Simulation summary

| Formula | Space group | System | Method | Remark | Result | lab value |
|---|---|---|---|---|---|---|
| NaBaCoFeO4 | Pc, No. 7 | - | r2SCAN meta-GGA | - | largest atomic magnetic moment 3.47 μ_B; saturation magnetization 0.00 T; lowest energy among non-FM spin configurations, referenced to FM -186 meV per magnetic atom | - |
| Li2Fe2(PO4)(P2O7) | P1, No. 1 | - | r²SCAN+U | - | atomic volume 10.9 Å3/atom | - |
| Li2MgPd3In2 | Pm, No. 6 | - | r²SCAN+rVV10 | - | calculated density 7.48 g/cm³; formation energy with respect to competing phases 66 meV/atom; cohesive energy 3.49 eV per atom; density of states at the Fermi energy 0.31 per eV per atom | - |
| Y2Co2Br | P63/mmc | - | r2SCAN meta-GGA | the magnetic order is undecided | magnetization M 0.56 μB/atom | - |
| Pd2Sn4Bi3 | R-3m, No. 166 | - | r2SCAN meta-GGA | - | magnetization M 0.00 μB/atom | - |
| Cd2Mn3O8 | R-3m, No. 166 | - | HSE06 hybrid DFT | - | calculated band gap 3.10 eV | - |
| Be2CoO3 | Cmc21, No. 36 | - | r²SCAN+U | - | calculated density 4.20 g/cm³ | - |
| LaAc3Te6 | R-3c, No. 167 | - | r²SCAN+rVV10 | - | calculated density 7.17 g/cm³; formation energy with respect to competing phases 55 meV/atom; cohesive energy 4.93 eV per atom | - |
| Rh2O3 | R-3m | - | r2SCAN meta-GGA | - | enthalpy of formation -0.64 eV per atom | Rh2O3 (phase not stated): formation enthalpy = -91.5 kcal/mol (298 K) |
| BeFeF4 | I41/amd | - | r²SCAN+U | - | magnetization M 0.00 μB/atom | - |
| PaU2Se6 | P-62m | - | HSE06 hybrid DFT | - | largest atomic magnetic moment 2.36 μ_B; saturation magnetization 0.27 T | - |
| Li3WO3F3 | I4/mmm, No. 139 | - | r²SCAN+rVV10 | - | magnetization M 0.00 μB/atom | - |
| LiAuCl2 | P6222, No. 180 | - | HSE06 hybrid DFT | - | enthalpy of formation -1.10 eV per atom | - |
| K2ThO3 | Immm, No. 71 | - | DFT (PBE) | - | enthalpy of formation -2.51 eV per atom | - |
| LiMo4O8 | Pm, No. 6 | - | r²SCAN+U | - | calculated band gap 0.00 eV | - |
| CePd4In3 | P4/mmm, No. 123 | - | DFT (PBE) | - | compression modulus 97 GPa | - |
| YFe4B8 | Fmmm, No. 69 | spin-unpolarized | r2SCAN meta-GGA | - | calculated density 5.61 g/cm³; cohesive energy 5.56 eV per atom; density of states at the Fermi energy 0.362 per eV per atom | - |
| Cr2S2Cl | Pnma, No. 62 | - | r2SCAN meta-GGA | - | largest atomic magnetic moment 3.23 μ_B; saturation magnetization 0.00 T; lowest energy among non-FM spin configurations, referenced to FM -25 meV per magnetic atom | - |
| Pb2La2O7 | Cmc21, No. 36 | - | r2SCAN meta-GGA | - | calculated density 7.94 g/cm³; formation energy with respect to competing phases 135 meV/atom; cohesive energy 5.23 eV per atom | - |
| AgBr2 | R-3m, No. 166 | - | HSEsol | - | calculated minimum direct band gap 2.08 eV; calculated density 4.19 g/cm³; formation energy with respect to competing phases 43 meV/atom | - |
| Cu2Fe3S10 | P2/m, No. 10 | - | DFT (PBE) | - | calculated band gap 0.00 eV | - |
| CaFeSi | P4/nmm | - | r²SCAN+rVV10 | - | largest atomic magnetic moment 2.53 μ_B; saturation magnetization 0.00 T; absolute value of the spin polarization at E_F 0.0 % | - |
| TiIr2Si2 | P-3m1, No. 164 | - | r2SCAN meta-GGA | - | atomic volume 15.2 Å3/atom | - |
| Mn4CrO8 | Cm, No. 8 | - | r²SCAN+U | - | enthalpy of formation -2.03 eV per atom | - |
| Ta5WTe2 | P4mm, No. 99 | compare: mixture | DFT (PBE) | - | volume per atom (PBE) 21.11 Å3/atom; energy of formation calculated with the PBE functional -0.145 eV per atom | - |
| TbGaF6 | Fm-3m, No. 225 | - | DFT (PBE) | - | enthalpy of formation -3.36 eV per atom | - |
| BaFeF4 | Cmc21, No. 36 | - | r²SCAN+rVV10 | - | enthalpy of formation -3.32 eV per atom | - |
| NaZn2InTe4 | I-42m, No. 121 | - | r2SCAN meta-GGA | - | calculated density 4.91 g/cm³; cohesive energy 2.55 eV per atom | - |
| CsRbCuP | Ama2, No. 40 | - | HSE06 hybrid DFT | - | calculated minimum direct band gap 1.85 eV | - |
| RaBa3Ta2O9 | P-6, No. 174 | - | r2SCAN meta-GGA | - | enthalpy of formation -3.19 eV per atom | - |
| YTi2Si2C | P4/mmm, No. 123 | - | r2SCAN meta-GGA | - | enthalpy of formation -0.79 eV per atom | - |
| KAlSiO4 | P63, No. 173 | - | DD-r²SCANH | - | DD-r2SCANH minimum direct gap minus fundamental gap 0.08 eV | - |